First-principles data

Compound	Symmetry	System	Method	Remark	Result
Zn2Sn2As3N	C2	electrons	r²SCAN with spin–orbit coupling	The undoped crystal's own electrons and holes change the coefficient by 10 μV/K or more up to 10¹⁸ per cm³ at 300 K, up to 10¹⁹ at 600 K and up to 10¹⁹ at 900 K, and the second set's often at heavier doping and lower temperature too. Those values hang on the gap, and on giving electrons and holes the same relaxation time. r2SCAN usually makes a gap too narrow. HSE06 gives these bands a gap of 0.27 eV	Seebeck coefficient at 300 K (doping 1e+18 per cm³) -79 μV/K; Seebeck coefficient at 300 K (doping 1e+19 per cm³) -44 μV/K
trigonal Cs3Sb2Cl9	No. 164	-	r²SCAN+rVV10	-	mean phonon frequency (Cs) 45 cm-1; mean phonon frequency (Sb) 125 cm-1; mean phonon frequency (Cl) 127 cm-1